Computed values

## molybdenum monocarbide (No. 187), diffusion of interstitial cobalt
RPBE on r2SCAN geometries results
remark: not checked against measurements
barrier to migration parallel to the (001) plane: 1.94 eV
upper-bound activation energy for migration in three dimensions: 4.03 eV
highest saddle-point energy along the Co diffusion path relative to bulk Co: 7.07 eV

## Pca2₁ ZrO₂ with 3.12% Ca on cation sites, compensated by vacancies on 1.56% of O sites, +3% biaxial strain relative to the polar phase's (001) plane, lowest-energy orientation for this phase, one Zr₃₁CaO₆₃ SQS cell
LDA results
remark: not checked against measurements
shortest edge length of the pseudo-cubic unit cell: 4.916 Å
median of the three pseudocubic lattice parameters: 5.171 Å
longest pseudocubic axis: 5.370 Å

## free-standing (001) slab of tetragonal (P42/nmc) HfO₂ with 6 cation layers, Miller indices based on a 3.6 × 3.6 × 5.2 Å unit cell, each surface carrying 2 extra O in peroxide form per 25 Å² cell
r2SCAN+rVV10 results
remark: not checked against measurements; it may have no barrier to the lower form; only metastable
eff. coordination no., cation layer 1 from the higher-vacuum-level side: 6.6
eff. coordination no., cation layer 2 from the higher-vacuum-level side: 6.1
eff. coordination no., cation layer 3 from the higher-vacuum-level side: 6.5
eff. coordination no., cation layer 4 from the higher-vacuum-level side: 6.6
eff. coordination no., cation layer 5 from the higher-vacuum-level side: 6.7
eff. coordination no., cation layer 6 from the higher-vacuum-level side: 6.9

## gas-phase reaction AlHMe2 + HF → AlMe2F + H2
ωB97M-V//PBE0-D3(BJ) results
298 K reaction enthalpy: -182.3 kJ mol⁻¹
Gibbs free energy of reaction at 298 K and 1 bar: -178 kJ mol⁻¹
Gibbs free energy of reaction at 500 K and 1 bar: -176 kJ mol⁻¹
Gibbs free energy of reaction at 700 K and 1 bar: -174 kJ mol⁻¹

## zinc monoxide (No. 186), wurtzite-type, sheared along [-12-10] on (10-11) with the remaining stresses relaxed to zero
r2SCAN results
stiffness of the softest long-wavelength acoustic mode at a shear strain of 24.5%: 8.5 GPa

## H atom elimination from SiHCl₃ upon gas-phase electron capture to leave the SiCl₃⁻ anion
CCSD(T)//ωB97X-D3(BJ) results
remark: not checked against measurements
thermodynamic threshold (T = 0 K): 1.02 eV

## clean tungsten (110) surface, reaction SiH(NMe2)3 → SiH(NMe2)2* + NMe2* (SiH(NMe2)3 = tris(dimethylamino)silane) at a full inhibitor layer of (dimethylamino)trimethylsilane (bound by SiMe3(NMe2) → SiC5H14N* + ½ H2; 2.0 per nm²), surface cell area 1.48 nm², p = 10 Pa
transition-state theory on rev-vdW-DF2//r2SCAN+rVV10 results
remark: not checked against measurements; an unconfirmed saddle; other bonds change too; the inhibitors move aside, over an unknown barrier; the product can fall back, so it assumes a further step that takes 1 s; with estimated vibrations
log10(r_net / s⁻¹) per site at 150 °C, competing reactions neglected: -27.4
log10(r_net / s⁻¹) per site at 250 °C, competing reactions neglected: -25.4
log10(r_net / s⁻¹) per site at 350 °C, competing reactions neglected: -24.1

## gas-phase dissociative ionization e⁻ + SnCl2(OMe) → SnCl2⁺ + OCH3 + 2 e⁻
B2GP-PLYP-D3(BJ)//ωB97X-D3(BJ) results
remark: not checked against measurements
thermodynamic threshold (T = 0 K): 11.25 eV

## free pair of neutral scandium and antimony atoms, pair energy minus the sum of the isolated-atom energies, lowest state found
scalar-relativistic PBE0 results
remark: not checked against measurements
interaction energy at a separation of 0.6 Å: 1037.4 eV
interaction energy at a separation of 0.7 Å: 607.1 eV
interaction energy at a separation of 0.8 Å: 379.3 eV
interaction energy at a separation of 0.9 Å: 249.2 eV
interaction energy at a separation of 1 Å: 168.2 eV
interaction energy at a separation of 1.1 Å: 114.2 eV

## the gas-phase dissociation CHF2CF2CHF2⁻ (in loosely held pieces) → CHF2CFCHF2⁻ + F, parent molecule: 1,1,2,2,3,3-hexafluoropropane
ωB97M-V//ωB97X-D3(BJ) results
remark: not checked against measurements; the ion is at best metastable
energy of dissociation at 0 K: 2.88 eV

## N_O defect in a-In-Ga-Zn-O with a cation ratio of In:Ga:Zn = 2:3:1, site: O, original coordination: 2 Ga (1.86, 2.06 Å) + 2 In (2.20, 2.23 Å), Fermi level: CBM, reference states: ½N₂ and ½O₂
HISS results
remark: a learned potential made the glass; not checked against measurements, and a related check on crystals missed; a single hole may be bound too weakly; one site in one model
formation energy of the defect in the 0 charge state: 5.01 eV

## CH₂CHCH₂ on Ni-terminated delta-Ni₂Si(100), cell setting b < a < c, A = 1.05 nm²
optB88-vdW//rev-vdW-DF2 results
remark: not checked against measurements
adsorbate formation energy averaged over the layer, 1.0 nm⁻², with chemical potentials set by CH₄(g) and H₂(g): 1.95 eV
adsorbate formation energy averaged over the layer, 1.9 nm⁻², with chemical potentials set by CH₄(g) and H₂(g): 1.97 eV
adsorbate formation energy averaged over the layer, 2.9 nm⁻², with chemical potentials set by CH₄(g) and H₂(g): 2.00 eV
adsorbate formation energy averaged over the layer, 3.8 nm⁻², with chemical potentials set by CH₄(g) and H₂(g): 2.12 eV
adsorbate formation energy averaged over the layer, 4.8 nm⁻², with chemical potentials set by CH₄(g) and H₂(g): 2.45 eV
adsorbate formation energy averaged over the layer, 5.7 nm⁻², with chemical potentials set by CH₄(g) and H₂(g): 2.77 eV

## the gas-phase reaction Al(CH3CH(CH2)CH3)I2 → Al(CH3CHCH2)I2 + CH3
optB88-vdW//PBE0-D3(BJ) results
remark: not checked against measurements
ΔHr(T = 298 K): 304.9 kJ mol⁻¹

## gaseous WI3, name: tungsten triiodide
B2GP-PLYP-D3(BJ)//ωB97X-D3(BJ) results
remark: not checked against measurements; probably a little low, as the bonds to iodine come out too short
vertical first electron affinity: 1.81 eV
vertical electron detachment energy of the anion: 2.52 eV

## near-interface H interstitial in the o-Hf₀.₅Zr₀.₅O₂(100)/a-SiO₂ stack, within amorphous SiO₂, 2.7 Å off interface 2, attached to 1 O in charge state q = +1, to 1 Si and 1 Zr in charge state q = -1
HSE06 results
remark: one site in one model; one charge is only metastable; this method missed its lab check; includes rebonding
ΔQ between the relaxed geometries of charge states +1 and 0: 8.8 amu^½ Å

## a free-standing (110) film of 16 cation layers cut from zinc blende (F-43m) AlN, indexed on a 4.4 × 4.4 × 4.4 Å cell, bare
r2SCAN+rVV10 results
remark: this method missed its lab check
relative change in interlayer spacing from the bulk value for cation layers 1 and 2 (layer 1 at the surface, mean of the two faces): -15.5 %
relative change in interlayer spacing from the bulk value for cation layers 2 and 3 (layer 1 at the surface, mean of the two faces): 3.9 %
relative change in interlayer spacing from the bulk value for cation layers 3 and 4 (layer 1 at the surface, mean of the two faces): -1.0 %
relative change in interlayer spacing from the bulk value for cation layers 4 and 5 (layer 1 at the surface, mean of the two faces): 0.4 %
relative change in interlayer spacing from the bulk value for cation layers 5 and 6 (layer 1 at the surface, mean of the two faces): -0.1 %
relative change in interlayer spacing from the bulk value for cation layers 6 and 7 (layer 1 at the surface, mean of the two faces): 0.0 %